First-principles data

an optimally tuned hybrid (PBE-based) gives Ba2Ag2Se3 (C2/m) a tuned short-range Fock exchange fraction α of 35.4 % and a position variance ⟨r²⟩ − ⟨r⟩² of the tuning Wannier function of 2.90 Å².